According to rev-vdW-DF2//r2SCAN+rVV10, the etch step (*Ge)GeCl3 + Cl(g) → *Ge• + GeCl4(g) (Cl• breaking the last Ge-Ge back bond; once the site has reacted with 2 HCl) on Ge(111) with a full layer of H, one on each top Ge atom (1.25 nm² surface cell) (remark: not checked against measurements; its electronic state is in doubt) has a ΔE_des of the gaseous product of 0.35 eV.

According to HSE06-D3(BJ)//r2SCAN+rVV10 with a ωB97M-V cluster correction, the reaction O-SiH(NMe2)2* + H2O → O-Si(NMe2)2(OH)* + H2 (co-reactant's ligand exchange; following O-H* + SiH(NMe2)3 → O-SiH(NMe2)2* + HNMe2; the grafted Si is bonded to one O of the surface) on α-cristobalite SiO2(101) slab with 4.9 single Si–OH groups per square nanometer of surface (1.63 nm² supercell) (remark: not checked against measurements; includes a rearrangement after desorption) has a volatile by-product desorption energy of -0.38 eV.